DFT results

Cd-doped Σ9 (221)[1-10] symmetric tilt grain boundary of fcc Al (energetically preferred site, 0.96 nm² of boundary area per solute atom) was studied in r2SCAN, where its shortest Cd-Al distance from the solute equals 2.71 angstrom, its Cd solute charge from Bader analysis equals -0.56 e and its cadmium solute atomic volume from Voronoi analysis equals 18.8 Å^3.